Simulation summary

LDA gives a sheet of BSb (+2% biaxial strain in its plane) a lowest optical-branch frequency at the BZ center (negative for an imaginary mode) of 138.5 cm^-1.
PBE predicts that wurtzite GaAs in P63mc (+2.4% biaxial strain in the (0001) plane, other dimensions held) has a lowest optical-branch frequency at the BZ center (negative for an imaginary mode) of 56.12 cm^-1.
SevenNet-0 (machine-learned potential) gives Pb2SnHfO6 in No. 99 a lowest optical-branch frequency at the BZ center (negative for an imaginary mode) of -56.37 cm^-1.
MACE-MPA-0 (machine-learned potential) gives ordered CuS0.5Se0.5 in No. 156 a lowest optical-branch frequency at the BZ center (negative for an imaginary mode) of 61.35 cm^-1.
MACE-MPA-0 (machine-learned potential) gives Sr3Ru2O5Br2 in No. 139 a lowest optical-branch frequency at the BZ center (negative for an imaginary mode) of -168.6 cm^-1.
PET-OMat-S (machine-learned potential) gives fluorite zirconium(IV) oxide (1.5 GPa) a lowest optical-branch frequency at the BZ center (negative for an imaginary mode) of 231.6 cm^-1.
PBE predicts that dolomite-type SrB2SnO6 in R-3 (+2% biaxial strain in the (0001) plane) has a lowest optical-branch frequency at the BZ center (negative for an imaginary mode) of 113.6 cm^-1, an orientationally averaged electronic relative permittivity εr,∞ of 3.245, a n_avg (long-wavelength limit, mean over directions) of 1.801 and an optical birefringence (extraordinary minus ordinary) of -0.179.
GFN1-xTB (tight binding) gives Si3Ge2Sn in No. 156 a lowest optical-branch frequency at the BZ center (negative for an imaginary mode) of 39.12 cm^-1.
PBE predicts that wurtzite cadmium(II) telluride in No. 186 ((0001)-plane biaxial strain: -2%) has a lowest optical-branch frequency at the BZ center (negative for an imaginary mode) of 25.81 cm^-1.
PET-MAD-S 1.6 (machine-learned potential) gives a nanosheet of PbGa2Te4 a lowest optical-branch frequency at the BZ center (negative for an imaginary mode) of -37.98 cm^-1.
MEAM (force field) predicts that hcp copper ((0001)-plane biaxial strain: +0.8%) has a lowest optical-branch frequency at the BZ center (negative for an imaginary mode) of 113.1 cm^-1.
SevenNet-l3i5+D3(BJ) (machine-learned potential) gives ordered Sr0.5Ca0.5PbO3 in No. 123 a lowest optical-branch frequency at the BZ center (negative for an imaginary mode) of -228.0 cm^-1.
PBE+D3(BJ) gives AgO4I in I-42m (-1% biaxial strain in the (001) plane) a lowest optical-branch frequency at the BZ center (negative for an imaginary mode) of 66.98 cm^-1.
PET-MAD-S 1.6 (machine-learned potential) predicts that WSiC2 in No. 6 has a lowest optical-branch frequency at the BZ center (negative for an imaginary mode) of 56.07 cm^-1.
r2SCAN gives wolframite-type scandium orthotantalate ((001)-plane biaxial strain: -4.5%) a lowest optical-branch frequency at the BZ center (negative for an imaginary mode) of 117.0 cm^-1.
PBE+D3(BJ) predicts that B4N3P in No. 187 has a lowest optical-branch frequency at the BZ center (negative for an imaginary mode) of -494.5 cm^-1.
SevenNet-l3i5 (machine-learned potential) gives Ge3Sn3N8 in R-3m a lowest optical-branch frequency at the BZ center (negative for an imaginary mode) of 60.81 cm^-1.
MACE-MPA-0 (machine-learned potential) gives 3R-CaSi2 in R-3m a lowest optical-branch frequency at the BZ center (negative for an imaginary mode) of 162.2 cm^-1.
PBEsol gives a sheet of ZnSiCl6 a lowest optical-branch frequency at the BZ center (negative for an imaginary mode) of 79.88 cm^-1.
PBE+D3(BJ) gives AgCuCl2 in No. 115 a lowest optical-branch frequency at the BZ center (negative for an imaginary mode) of -49.22 cm^-1.
PET-OMat-S+D3(BJ) (machine-learned potential) gives 2H-WSe2 in P63/mmc (-1% biaxial strain in the (0001) plane) a lowest optical-branch frequency at the BZ center (negative for an imaginary mode) of 21.86 cm^-1.
PBE gives Ga2AlN3 in No. 146 (ε_biax = +2.4% in the (0001) plane, all other strains zero) a lowest optical-branch frequency at the BZ center (negative for an imaginary mode) of 153.2 cm^-1 and an orientationally averaged electronic relative permittivity εr,∞ of 5.653.
MACE-MPA-0 (machine-learned potential) gives Zr2OsCo3 in No. 166 a lowest optical-branch frequency at the BZ center (negative for an imaginary mode) of 80.38 cm^-1.
r2SCAN gives Th3Si2 in No. 127 a lowest optical-branch frequency at the BZ center (negative for an imaginary mode) of 65.68 cm^-1.